Simulation summary

Co3ZnF8 (space group P2/m), +3% uniaxial strain along [010]
functional: DFT (r2SCAN)
net magnetic moment μ: 0.75 μB per atom